Simulation summary

Within DFT-PBEsol, MgSiO3 [C2/m] is found to have a formation energy of -2.88 eV/atom. Experimentally, MgSiO3 (enstatite, Pbca) has a formation enthalpy of -1547.8 kJ/mol (298 K).
Within AM05, MgCd4HgSe6 [Cm] is found to have a formation energy of -0.63 eV/atom.
LuAl3 [P63/mmc] was studied in r2SCAN+SOC, where its formation energy equals -0.43 eV/atom.
Within DFT-PBEsol, Au6Cu [R-3m] (remark: doubtful: it includes the strain energy of another functional's geometry) is found to have a formation energy of 0.02 eV/atom.